Within r2SCAN, V_O× in Ca2Ge7O16 (P-4b2) is found to have a change of the net moment by a vacancy of 0.00 μB.
Within r2SCAN, a neutral N vacancy in FeV2N3 (P-6m2) is found to have a change of the net moment by a vacancy of 0.00 μB.
V_O× in Sn7TiO16 (Immm) was studied in r2SCAN, where its change of the net moment by a vacancy equals 0.00 μB.
V_Te× in Bi3Ba7KTe3 (R3) was studied in r²SCAN+rVV10, where its change of the net moment by a vacancy equals 0.00 μB.
Within r2SCAN, a neutral Cd vacancy in CdAl2SiP4 (Pmn21) is found to have a change of the net moment by a vacancy of 2 μB.
V_Ir× in Al6Ir7Si8 (Im-3m) was studied in r2SCAN, where its change of the net moment by a vacancy equals 0.00 μB.
Within r2SCAN, V_Ir× in Ir4Si5 (P21/m) is found to have a change of the net moment by a vacancy of 0.00 μB.
Within r²SCANh, V_O× in Ta2Ni2Mg2O9 (P-3c1) is found to have a change of the net moment by a vacancy of 0.00 μB.
Within r2SCAN, V_N× in NaB3N (P-3m1) is found to have a change of the net moment by a vacancy of 0.00 μB.
V_O× in IrNiBa2O6 (P-6m2) was studied in r²SCAN+U, where its change of the net moment by a vacancy equals 0.01 μB.
A neutral S vacancy in MgMo3S4 (P-1) was studied in r²SCAN+rVV10, where its change of the net moment by a vacancy equals 0.00 μB.
V_Se× in CdAcAsSe (Pmmn) was studied in r²SCAN+rVV10, where its change of the net moment by a vacancy equals 0.00 μB.
Within HSE06, V_O× in Ta2KRbTe2O12 (C2221) is found to have a change of the net moment by a vacancy of 0.00 μB.
V_Bi× in BiNaS2 (R-3m) was studied in r2SCAN, where its change of the net moment by a vacancy equals 1 μB.
Within r²SCAN+rVV10, V_Se× in InSe3 (P1) is found to have a change of the net moment by a vacancy of 0.00 μB.
Within r2SCAN, Vac_N× in VNb7N12 (Pm) is found to have a change of the net moment by a vacancy of 0.03 μB.
Within r2SCAN, a neutral O vacancy in KSr7Al4Nb4O24 (P-43m) is found to have a change of the net moment by a vacancy of 0.00 μB.
Within r²SCAN+rVV10, a neutral N vacancy in Sc5ZrN4 (F222) is found to have a change of the net moment by a vacancy of 0.00 μB.
A neutral Pt vacancy in half-Heusler ScPtSb (F-43m) was studied in r2SCAN, where its change of the net moment by a vacancy equals 0.00 μB.
Within r²SCAN+rVV10, a neutral Se vacancy in Pt2AuSe6 (C2/m) is found to have a change of the net moment by a vacancy of 0.00 μB.
Within r2SCAN, V_N× in Mn4CoN4 (I4/mmm) is found to have a change of the net moment by a vacancy of 0.70 μB.
Within r2SCAN, a neutral O vacancy in SrGeTeO6 (P312) is found to have a change of the net moment by a vacancy of 0.00 μB.
V_Nb× in Nb3YO6 (P6322) was studied in r2SCAN, where its change of the net moment by a vacancy equals 1 μB.
Within r2SCAN, V_Zr× in Zr10Hf5YO29F (P1) is found to have a change of the net moment by a vacancy of 0.00 μB.
Within r2SCAN, a neutral O vacancy in Ag2Pt2O7 (Fd-3m) is found to have a change of the net moment by a vacancy of 2.27 μB.
Within r2SCAN, a neutral Ir vacancy in TaIrSn (F-43m) is found to have a change of the net moment by a vacancy of 0.00 μB.
Within r²SCAN+U, a neutral O vacancy in cubic BaFeO3 (Pm-3m) is found to have a change of the net moment by a vacancy of 1.68 μB.
A neutral Cd vacancy in Ba2CdAs2 (Pmmn) was studied in r2SCAN, where its change of the net moment by a vacancy equals 0.00 μB.
Within r2SCAN, a neutral Ga vacancy in Ga2CrS4 (I-4) is found to have a change of the net moment by a vacancy of 1 μB.
V_O× in MoCa2SrO6 (P-1) was studied in r2SCAN, where its change of the net moment by a vacancy equals 1.99 μB.
Within r2SCAN, V_Fe× in Al4Fe3Mn (I4/mmm) is found to have a change of the net moment by a vacancy of -3.01 μB.
V_Sn× in SnGe2Si (I-42d) was studied in r2SCAN, where its change of the net moment by a vacancy equals 0.00 μB.